With GGA-PBEsol, we obtain for a Sb-on-Zn substitution (Sb_{Zn}) in wurtzite ZnS in P6₃mc, hexagonal (12.5% Sb doping) a lattice constant a of 3.781 Å, a lattice constant c of 6.411 Å, a mean distance from the doped site to its 4 nearest neighbours of 2.685 Å and a change in volume per atom of 4.177 %.
With r²SCAN, we obtain for an As-on-P substitution (As_{P}) in CaK₃HP₂O₈ in C2/m, monoclinic (substituted fraction x = 1/8) a lattice constant a of 9.920 Å, a lattice constant b of 5.746 Å, a lattice constant c of 7.431 Å, a mean distance from the doped site to its 4 nearest neighbours of 1.687 Å and a change in volume per atom of 1.263 %.